First-principles data

With r2SCAN, we obtain for lanthanum tin antimonide (La₄SnSb) (C2/c) a η of the EFG at Sn of 0.14 and a η of the EFG at Sb of 0.13.
With r²SCAN with HSE06 band edges, we obtain for substitutional Sb on the Sn site in barium tin oxide (Ba₄Sn₃O₁₀) (I4/mmm) (site 4e at 0 0 0.14, in the growth that favours it most) (remark: further charges may be stable) a ΔEf(q = 0) with the Fermi energy at the VBM of 0.23 eV.
Calculations on Au-197 Moessbauer spectrometry of lanthanum gold nitride (La₂AuN) (Pnma) with r²SCAN+rVV10 yield a gold quadrupole splitting Δ of -1.34 mm/s, a principal component of the electric field gradient at the gold site of -11.4 ×10²¹ V/m² and a η of the EFG at Au of 0.81.
With r2SCAN, we obtain for lithium lutetium iridium oxide (LiLu₂IrO₆) (P2₁/c) a η of the EFG at Li of 0.11.
With r²SCAN with HSE06 band edges, we obtain for substitutional Sb on the Sn site in indium tin oxide (In₂SnO₅) (Cmcm) (in the growth that favours it most) a ΔEf(q = 0) with the Fermi energy at the VBM of 0.07 eV.
Calculations on PuBr₂Cl₃ (Cm) with r²SCAN+rVV10 yield a VB1–VB2 splitting in the spin channel of the VBM of 0.05 eV.
Calculations on intermetallic CoIrPt₆ (I4/mmm) with r2SCAN yield a magnitude of e²qQ/h at the Ir site of 120 MHz and a maximum iridium nuclear quadrupole resonance (NQR) frequency of 60.0 MHz.
Calculations on scandium gold silicide (Sc₅Au₂Si₂) (Cmce) with r2SCAN yield a principal component of the electric field gradient at the gold site of -24.6 ×10²¹ V/m², a η of the EFG at Au of 0.34, a magnitude of e²qQ/h at the Au site of 326 MHz and a maximum gold nuclear quadrupole resonance (NQR) frequency of 166 MHz.
Calculations on AgHg(SO₄)₂ (C2/m) with r2SCAN yield a η of the EFG at Ag of 0.32, a principal component of the electric field gradient at the mercury site of 12.7 ×10²¹ V/m², a η of the EFG at Hg of 0.23, a magnitude of e²qQ/h at the Hg site of 118 MHz and a maximum mercury nuclear quadrupole resonance (NQR) frequency of 59.8 MHz.
With HSE06+SOC, we obtain for electrons in Ba2MgF6 (I4/mmm) a Seebeck coefficient S at T = 600 K and doping concentration 1e+18 cm⁻³ of -541 μV/K, a Seebeck coefficient S at T = 600 K and doping concentration 1e+19 cm⁻³ of -344 μV/K, a Seebeck coefficient S at T = 600 K and doping concentration 1e+20 cm⁻³ of -167 μV/K and a Seebeck coefficient S at T = 600 K and doping concentration 1e+21 cm⁻³ of -59 μV/K.
Calculations on substitutional Sm on the Bi site in bismuth metasilicate (Bi₂SiO₅) (Cmc2₁) (in the growth that favours it most) with r²SCAN with HSE06 band edges (remark: further charges may be stable) yield a defect formation energy at mid-gap of 0.35 eV.
With r2SCAN, we obtain for Ir-193 Moessbauer spectrometry of intermetallic YIrGa₃ (Pm3̄m) an iridium quadrupole splitting Δ of 1.81 mm/s, a principal component of the electric field gradient at the iridium site of 11.7 ×10²¹ V/m² and a η of the EFG at Ir of 0.00.
With r2SCAN, we obtain for Ir-193 Moessbauer spectrometry of intermetallic Zr₅Ru₄Ir (P4/mmm) an iridium quadrupole splitting Δ of -1.28 mm/s, a principal component of the electric field gradient at the iridium site of -8.33 ×10²¹ V/m² and a η of the EFG at Ir of 0.00.
With r²SCAN+U+rVV10, we obtain for cobalt manganese oxide (Co₂MnO₆) (C2/m) a nearest-neighbour Co–O distance of 1.86 Å and a nearest-neighbour Mn–O distance of 1.89 Å.
With r2SCAN, we obtain for ZnPt2AuO6 (Cmmm) a magnitude of e²qQ/h at the Au site of 442 MHz and a maximum gold nuclear quadrupole resonance (NQR) frequency of 223 MHz.
Calculations on rubidium silver chromium bromide (Rb₃Ag₂CrBr₉) (P3̄m1) with r2SCAN yield a magnetic Curie temperature of 46 K, a molecular-field ordering temperature of 49 K, a paramagnetic Curie temperature θp of 49 K and an energy width of the spin-wave spectrum of 8.7 meV.
With r2SCAN, we obtain for lanthanum indium germanide (La₄InGe) (P2₁/m) a mean net atomic charge of La from Bader analysis of 0.92 e, a mean net atomic charge of In from Bader analysis of -1.78 e and a mean net atomic charge of Ge from Bader analysis of -1.90 e.
With r²SCAN+rVV10, we obtain for SrEuAu2Sb2 (P-3m1) a principal component of the electric field gradient at the europium site of 0.73 ×10²¹ V/m².
With r²SCAN+SOC, we obtain for rubidium bismuth manganese iodide (RbBiMnI₆) (P312) a mL(Mn) with the spin axis along [0 1 −0.16] of 0.028 μB and a mL(Mn) with the spin axis along [0 0.15 1] of 0.026 μB.
With r2SCAN, we obtain for ThCr2Si2-type BaRh2As2 (I4/mmm) an electronic heat capacity of 2.0 J/(mol K).
Calculations on a Mg-on-W antisite in cubic double perovskite barium magnesium tungstate (in the growth that favours it most) with r²SCAN with HSE06 band edges yield a defect formation energy at mid-gap of 2.72 eV.
Calculations on rubidium thallium silver bromide (RbTlAgBr₆) (C2) with r²SCAN+rVV10 shifted to the HSE06 gap yield an absorption coefficient at 589 nm from direct transitions of 13 per μm.
Calculations on Ce₂(CN₂)N₂ (P3̄m1) (at 300 K) with r2SCAN yield an a-axis lattice thermal conductivity of 12 W m⁻¹ K⁻¹, a phonon thermal conductivity along b of 12 W m⁻¹ K⁻¹ and a lattice thermal conductivity along [001] of 4.9 W m⁻¹ K⁻¹.
Calculations on a Pd-on-Pt antisite in magnesium palladium platinum oxide (MgPd₂PtO₆) (Cmmm) (in equilibrium with the phases into which the crystal would decompose) with r²SCAN with HSE06 band edges (remark: further charges may be stable; Its formation energy is below zero at every Fermi level, so either the crystal takes up this defect in bulk, or a competing phase that would limit it isn't listed) yield a ΔEf(q = 0) with the Fermi energy at the VBM of -0.37 eV.